First-principles data

* LaRhGa$_{5}$ (space group P4/mmm), neutral lanthanum self-interstitial (La$_{\mathrm{i}}$), 28-atom supercell, referenced to the pure elements: MACE-MPA-0 (machine-learned potential) defect formation enthalpy ΔH$_{f}$ -1.61 eV
* NbTi$_{3}$O$_{8}$ (space group Pmm2), neutral niobium antisite on the titanium site (Nb$_{\mathrm{Ti}}$) (site 1 of 3), 24-atom supercell, referenced to the pure elements: rev-vdW-DF2 (remark: doubtful: it includes the strain energy of another functional's geometry) defect formation enthalpy ΔH$_{f}$ 2.41 eV
* Ca$_{4}$Ti$_{4}$O$_{11}$ (space group Pm), neutral lithium at an interstitial site (Li$_{\mathrm{i}}$), 38-atom supercell, referenced to the pure elements: GGA-PBEsol defect formation enthalpy ΔH$_{f}$ 0.91 eV
* MgNiSi (space group I4/mmm), neutral nickel vacancy defect (Vac$_{\mathrm{Ni}}$), 30-atom supercell, referenced to the pure elements: r²SCAN defect formation enthalpy ΔH$_{f}$ 1.16 eV